Simulation summary

Formula, Symmetry, Case, Theory, Result
ZnTe, F-43m, "N on Te's site next to interstitial H, charge 0, C3v symmetry, local vibrational mode: the 5th highest of 5, mostly of atoms other than the defect's H and N, in a phonon gap", r²SCAN, "fraction of the mode's kinetic energy on a Zn atom 2.00 Å from the defect's N atom (largest fraction among 3 such atoms) 0.15; kinetic energy fraction of the mode localized on the 2nd largest contributor of the 3 Zn neighbors at 2.00 Å from the defect N 0.14; squared amplitude of the normalised mass-weighted eigenvector on a Zn atom 2.00 Å from the defect N, 3rd largest of 3 such values 0.14; largest single-atom fractional contribution to the kinetic energy of the mode among 3 nearby tellurium atoms 0.10; modal KE fraction (nearby Te, 2nd highest value of 3) 0.10; modal KE fraction (nearby Te, 3rd highest value of 3) 0.10"
zinc-blende cadmium telluride, "F4̄3m, no. 216", "hydrogen interstitial defect, charge -1, C2v symmetry, local vibrational mode: the 2nd highest of 3", r²SCAN, fraction of the mode's kinetic energy localized on the defect's H atom 0.99; tilt of the defect H atom's oscillation direction away from ⟨100⟩ 3 °
c-silicon, -, "hydrogen interstitial defect paired with a hydrogen interstitial defect, charge 0, nearly D2d symmetry, local vibrational mode: the 4th highest of 4, mainly a rattling of the whole H2 molecule", r²SCAN, proportion of the vibrational mode's kinetic energy carried by one atom of the defect's hydrogen pair 0.47; fraction of the mode's kinetic energy on the other of the two defect H atoms 0.46; vibration angle from a ⟨100⟩ direction for one of the two defect H atoms 11 °
4H-silicon carbide, -, "carbon-on-silicon antisite paired with an oxygen interstitial defect, 4H polytype, charge 0, C1 symmetry, local vibrational mode: the 4th highest of 6, mostly of atoms other than the defect's O and C, in a phonon gap", r²SCAN, proportion of the vibrational mode's kinetic energy localised on one carbon atom 1.69 Å from the defect's carbon 0.31; proportion of the vibrational mode's kinetic energy localised on one carbon atom 1.70 Å from the defect's carbon 0.26; fraction of the mode's kinetic energy localized on the defect's C atom 0.09